Computed values

Crystal	Symmetry	System	Functional	Result
MnCo2	#69	-	PBEsol	E_form 0.15 eV/atom
Cs2AuCuTeSe	#8	periodic 1/1 multilayer	DD-r2SCANH	calculated band gap 3.24 eV
HfZrTiAlN	Pmma	2 + 2 superlattice	HSE06	calculated band gap 0.00 eV
SrCaAu2Zn2	#26	periodic 1/1 multilayer	HSE06	average volume per atom 23.1 Å3/atom